DFT results

When Hf3Ni4P4 (Immm) is calculated with r²SCAN, the absorption of a small sphere in water (400 to 700 nm) is 14 μm²/μm³ and the absorption of a small sphere in water (700 to 1350 nm) is 5.3 μm²/μm³.

We ran r²SCAN on La3AuGa2 (P4/mmm) and found that its electrons per atom (filled shells, Ga 4s) is 1.2, its band centre from the Fermi level (filled shells, Ga 4s) is -5.85 eV, its electrons per atom (filled shells, Ga 4p) is 1.9 and its band centre from the Fermi level (filled shells, Ga 4p) is -1.36 eV.